DFT results

Q: What does r2SCAN+rVV10 give for PbZn2PI3 in Pm?
A: The atomic volume is 33.1 A^3/atom.

Q: What does r2SCAN meta-GGA give for Ca2Pt in Pnma?
A: The hyperbolic bandwidth is 0.00 eV, the chroma C* is 27, the CIELAB L* is 82, the colour coordinate a* is -6, the b* color value (+ yellow, − blue) is 27 and the minimum plasma energy over polarizations is 2.77 eV.